Calculated properties

* Cu3Ti3I14 (P1): r²SCAN+rVV10 ΔE_f -0.6 eV/atom